Computed values

Q: What does r2SCAN+rVV10 give for the etch step (*Ge)2(*GeH)GeCl + H2O(g) → (*Ge)2GeCl(OH) + *GeH2 (H2O breaking the Ge-Ge dimer bond) on Ge(100)-(2×1), with one H on each dimer atom (1.28 nm² cell)?
A: The length of the newly formed Ge–O bond in the product is 1.80 Å and the length of the newly formed Ge–H bond in the product is 1.53 Å.